Q³ α-cristobalite SiO2(101) surface (4.9 SiOH nm⁻²), band of the Si-O stretch of O bonded to Hf and Si (mixed with the Hf-O stretch of O bonded to Hf and Si; one mode per cell) at the reacting site before the step Hf-O-H* + AlMe3 → Hf-O-AlMe2* + CH4 (earlier: HfCl4 binds at O-H and loses Cl as HCl, then H2O replaces the grafted group's Cl with OH, releasing HCl (three times)), cell covering 1.6 square nanometres | rev-vdW-DF2 | mean length of the stretching bonds 1.621 Å
clean silicon (111)-2×2 with adatoms, band of the Si-H stretch of SiH bonded to three Si (mixed with the antisymmetric Ge-H stretch of GeH3 bonded to Si; one mode per cell) at the reacting site after the step GeH4(g) → GeH3* + H* (at an adatom and the nearest rest atom (bare Si and bare Si)), cell covering 1.5 square nanometres | PBEsol (remark: the product may have lower forms) | mean length of the stretching bonds 1.508 Å
β-Si3N4(0001) with 6.0 NH2 and 6.0 NH per nm², band of the symmetric N-H stretch of weakly hydrogen-bonded NH2 bonded to Si (3 modes per cell) at the reacting site before the step N-H* + Si(nPr)(OMe)3 → N-Si(nPr)(OMe)2* + MeOH, 1.5 nm² cell | r2SCAN+rVV10 | mean length of the stretching bonds 1.011 Å | Cartesian force constant between the bond's two atoms (along the bond) 41.8 eV/Å² | hydrogen-bond length from H to N 2.24 Å
Ir(111) covered by a quarter monolayer of fcc-hollow O in a (2×2) structure, band of the C-H stretch of CH bonded to two C and Ru (the lower in wavenumber of 2 such; one mode per cell) at the reacting site after the step RuCp2 → C10H9Ru* + H* (RuCp2 dissociates at a C-H bond of a ring), cell covering 1.0 square nanometres | r2SCAN+rVV10 (remark: the product may have lower forms) | mean length of the stretching bonds 1.085 Å | Cartesian force constant between the bond's two atoms (along the bond) 31.9 eV/Å²